amorphous InGaZnO4, O atom (neighbours Ga at 1.86 Å (which has 5 O), Zn at 1.97 Å (4 O), Zn at 2.14 Å (5 O), In at 2.20 Å (5 O)), defect-free, quenched sample 6 by LAK ΔSCF on r²SCAN geometries (remark: not checked against measurements; a learned potential made the glass) => XPS chemical shift ΔEb of the O 1s level relative to its mean in the defect-free film 0.05 eV